{"formula": "Pd3Gd", "sg": "Pm-3m, No. 221", "case": "(110) in-plane biaxial strain of +1.6%", "xc": "MACE-MPA-0 (machine-learned potential)", "energy relative to the unstrained cell [meV/atom]": 5.682, "mean in-plane stress, positive in tension [GPa]": 3.128}
{"formula": "RuFe2Pd", "sg": "P4/mmm", "case": "at 2 GPa", "xc": "DFT (PBEsol)", "remark": "doubtful", "calculated band gap [eV]": 0.00}
{"formula": "In2Ga2SSe3", "sg": "P3m1", "xc": "HSE06 hybrid DFT", "calculated band gap [eV]": 1.18}
{"formula": "Sn2Si", "sg": "Imma", "xc": "vdW-DF", "density of states within about 0.2 eV of the Fermi level [states/eV per atom]": 0.111}
{"formula": "CoIr", "sg": "C2/m, No. 12", "xc": "DFT (PBE)", "volume [Å³/atom]": 12.8}
{"formula": "ordered Hf0.8Zr0.2Se2", "sg": "P-3m1, No. 164", "case": "(0001) in-plane biaxial strain of +2.4%", "xc": "HSE06@PBE", "calculated smallest direct gap [eV]": 1.867}
{"formula": "In3P2As", "sg": "I-4m2", "xc": "DFT-LDA", "formation energy [eV/atom]": -0.21}
{"formula": "Ga2Co21C6", "sg": "Fm-3m, No. 225", "xc": "DFT (PBE)", "volume [Å³/atom]": 9.5}
{"formula": "TiW2", "sg": "I4/mmm", "xc": "DFT (PBE)", "elastic constant C13 [GPa]": 156.6, "elastic constant C33 [GPa]": 315.8, "elastic constant C44 [GPa]": 45.60, "Poisson's ratio (Hill average)": 0.375, "longitudinal speed of sound in a polycrystal [km/s]": 4.520, "transverse speed of sound in a polycrystal [km/s]": 2.023}
{"formula": "MoS2", "case": "nanosheet, uniaxial strain of +2% parallel to the shortest primitive vector, no Poisson relaxation", "xc": "DFT (PBE)", "energy relative to the unstrained cell [meV/atom]": 4.545, "uniaxial stress, positive in tension [N/m]": 2.438}
{"formula": "Al10MoNb", "sg": "R-3, No. 148", "xc": "PW91", "calculated band gap [eV]": 0.00}
{"formula": "HgPb2Se3", "sg": "Immm, No. 71", "xc": "DFT-LDA", "lowest optical phonon at the zone centre (negative if imaginary) [cm⁻¹]": 13.29}